First-principles data

Calculations on As1 Cu1 Ge1 S1 [Pmn2_1] with HSE06 yield a theoretical Eg (direct) of 1.00 eV, a calculated density of 4.95 g/cm^3 and an energy relative to competing phases of -28 meV/atom.
Calculations on Re1 W3(211) [Pm-3n] with r2SCAN yield a surface energy γ of 3.67 J/m^2.